## Cs2TlSb (Imm2, No. 44), (010) facet, 9.4 Å slab
PBEsol+D3(BJ) results
ionization energy: 2.1 eV

## Mn2HfWO8 (Cmmm), (010) surface, 10.5 Å film
HSEsol results
remark: not the ground state
ionization energy: 7.6 eV

## NiAs-type aluminum arsenide, Al-site Ga (Ga_Al), sublattice concentration 1/24
r2SCAN-L results
density of states within about 0.4 eV of the Fermi level: 0.227 states/eV per atom

## GeGa2O4 (Ama2, No. 40), O-site F (F_O) (site 1 of 3), sublattice concentration 1/24
SevenNet-0 (machine-learned potential) results
substitution energy: -0.4 eV

## Fe4RhPt (F-43m), neutral Rh-on-Pt antisite, 24-atom cell
DFT (r2SCAN) results
density of states within about 0.4 eV of the Fermi level: 0.653 states/eV per atom
spin polarisation near the Fermi level: -54.30 %
net spin moment of the cell: 49.98 μB
largest spin moment on one atom: 2.941 μB

## NbW3S5Te3 (P3m1, No. 156), neutral Te vacancy (V_Te) (site 3 of 3), 36-atom supercell, elemental reference states
rVV10 results
formation energy: 1.1 eV

## MgCd2S2Se (Imm2, No. 44), (100) facet, 10.4 Å slab
DFT (PBEsol) results
surface energy: 0.5 J/m2

## MgSiO3 post-perovskite (Cmcm), (110) surface, 7.7 Å film
DFT (r2SCAN) results
calculated band gap: 3.5 eV
experimental value: bulk MgSiO3 (enstatite, Pbca): band gap = 8.8 eV (300 K, normal-incidence specular reflectance)

## yttrium indium oxide (Pnma, No. 62), (100) facet, 8.7 Å slab
hybrid DFT (HSE06) results
surface energy: 1.3 J/m2

## HfSnPtS2Se4 (Cm)
r2SCAN+D3(BJ) results
energy of mixing from Sn2PtS2Se4 and Hf2PtS2Se4 in the Cm structure: 9.946 meV/atom

## IrNi6Cu2Ag3 (Immm, No. 71)
DFT (PBEsol) results
net magnetic moment: 0.2 μB/atom

## Zn2HfO4 (Pbam, No. 55), Hf-site Nb (Nb_Hf), sublattice concentration 1/4
DFT-LDA results
remark: doubtful: it includes the strain energy of another functional's geometry
substitution energy: 3.3 eV

## BaPdS2 (Cmcm, No. 63), (110) facet, 11.3 Å slab
HSEsol results
calculated band gap: 1.6 eV

## Ca2PtAu (Amm2), (010) surface, 3.9 Å film
DFT-LDA results
remark: doubtful: it includes the strain energy of another functional's geometry
surface energy: 0.9 J/m2

## In3PAsSb (P-4m2, No. 115), neutral In self-interstitial (In_i), 24-atom supercell, elemental reference states
PET-OMAD-S (machine-learned potential) results
formation energy: 1.5 eV

## La6P5S (C2/m, No. 12)
DFT (r2SCAN) results
density of states within about 0.4 eV of the Fermi level: 0.202 states/eV per atom

## chalcopyrite copper aluminium diselenide, Cu-site In (In_Cu), sublattice concentration 1/10
PBEsol+D3(BJ) results
remark: doubtful: it includes the strain energy of another functional's geometry
substitution energy: 1.3 eV

## Ca4PdIn (C2/c, No. 15), (110) facet, 14.5 Å slab
DFT (r2SCAN) results
mean distance to the nearest neighbour: 3.058 Å
distance between the film's outermost nuclei: 12.46 Å
shortest distance between two atoms: 2.840 Å

## In5N3P2 (Cm, No. 8)
DFT (r2SCAN) results
density of states within about 0.4 eV of the Fermi level: 0.075 states/eV per atom

## Hf5Rh4Zn (P4/mmm, No. 123), (110) facet, 9.3 Å slab
HISS results
density of states within about 0.2 eV of the Fermi level: 0.396 states/eV per atom

## HfSnO4 (P-42_1m, No. 113), neutral O vacancy (V_O) (next to 1 Hf and 2 Sn), supercell size: 24 atoms
hybrid DFT (HSE06) results
calculated widest gap near the Fermi level: 2.355 eV
calculated gap between filled and empty levels: 2.355 eV

## Nb2WMoSe8 (P1, No. 1), neutral Se vacancy (V_Se) (site 7 of 8), supercell size: 24 atoms
r2SCAN-L results
remark: doubtful: the cells may differ in a second way, such as a distortion that only some of them made, so their differences needn't come from the stated change
density of states within about 0.4 eV of the Fermi level: 0.377 states/eV per atom

## CsSiTe3 (Cc, No. 9), neutral Cs vacancy (V_Cs) (17-fold site), 40-atom supercell, elemental reference states
DFT (PBEsol) results
formation energy: 2.9 eV

## PtPdAgB (R3m), (11-20) surface, 4.6 Å film
BLYP results
work function: 4.2 eV

## Sr2Cu2SSeF2 (P4mm, No. 99), neutral Cu on the Se site (Cu_Se), supercell size: 32 atoms
WC results
largest spin moment on one atom: 0.215 μB

## Sc2FeCo3 (R-3m)
DFT (r2SCAN) results
density of states within about 0.4 eV of the Fermi level: 0.694 states/eV per atom
spin polarisation near the Fermi level: -43.79 %
largest spin moment on one atom: 2.614 μB

## AgPd3Zn2Si4 (C2, No. 5)
PET-OMAD-S (machine-learned potential) results
volume: 16 Å³/atom

## BaMgAg2In2 (P-3m1, No. 164), In-site Pb (Pb_In), doped with 12.5% lead
DFT (r2SCAN) results
lattice constant a: 4.773 Å
lattice constant c: 8.123 Å
mean distance from the doped site to its 10 nearest neighbours: 3.224 Å
change in volume per atom: 0.342 %

## Be2Ge2PSb2As (P1, No. 1)
DFT (PBEsol) results
bulk modulus: 69 GPa

## CdI2-type titanium ditelluride, Ti-site Sb (Sb_Ti), sublattice concentration 1/9
rVV10 results
density of states within about 0.4 eV of the Fermi level: 0.545 states/eV per atom

## SrAg2GaGe (I4mm, No. 107), neutral Ag vacancy (V_Ag), 25-atom supercell, elemental reference states
DFT (r2SCAN) results
formation energy: 0.9 eV

## Au5Zn2Ga2, (001) film, about 10 Å thick (on the ordered crystal's own axes), with Pt for the outermost Au
DFT (PBEsol) results
work function: 4.4 eV